Formula, Theory, Modulus of rigidity (G) [GPa], Young's modulus of elasticity [GPa]
wolframite-type FeWO₄, r2SCAN meta-GGA, 44, 121